Computed values

According to r2SCAN, Rb3KMg2H8 in P-3m1 has a me* (∥ ab) of 0.72 mₑ and a me*[001] of 0.54 mₑ.
At the r²SCAN+U+rVV10 level, rhombohedral CsMoCl6 in R3m shows an in-plane (ab) hole effective mass of 6.8 mₑ and an effective mass of holes in the c direction of 16 mₑ.
According to r²SCAN+rVV10, Cs2Se3 in Cmc21 has an effective mass of holes in the c direction of 2.1 mₑ, a hole effective mass along the a axis of 3.3 mₑ and an effective mass of holes in the b direction of 12 mₑ.
At the r2SCAN level, monoclinic Pd2CuGa8 in C2/m shows a Pd 4d PDOS at EF (states/eV/Pd atom) of 0.14, a Cu 3d PDOS at EF (states/eV/Cu atom) of 0.097, a Ga 4s PDOS at EF (states/eV/Ga atom) of 0.066 and a Ga 4p PDOS at EF (states/eV/Ga atom) of 0.19.